{"compound": "Al(CH3)3* → Al(CH3)2* + CH3* elementary step on ruthenium (0001) with 2.5 acac ligands per square nanometre", "system": "1.59 nm² cell, acac: acetylacetonate", "method": "harmonic transition-state theory on optB88-vdW//rev-vdW-DF2", "remark": "the same calculation in rev-vdW-DF2 missed its lab check on clean surfaces' barriers; the barrier may be too low, as DFT didn't follow the whole path; any barrier to entering the layer is left out; the saddle is mainly another motion than the bond's breaking; may be too fast, as any rise to the separated fragments isn't counted", "common logarithm of the reaction probability per surface collision from the gas phase at 300 °C, layer blocking not included": 0.0}
{"compound": "reaction Ir(EtCp)(chd)* → Ir(EtCp)* + chd* on Ir(211) precovered with 7.7 CO per nm²", "system": "1.82 nm² cell, chd: 1,3-cyclohexadiene", "method": "harmonic transition-state theory on rev-vdW-DF2", "remark": "this method missed its lab check on clean surfaces' barriers; the barrier may be far too high, as the path may not begin at the reactant's lowest pose; the saddle has no imaginary mode on a rigid slab; may be too fast, as any rise to the separated fragments isn't counted", "common logarithm of the reaction probability per surface collision from the gas phase at 300 °C, layer blocking not included": -0.1}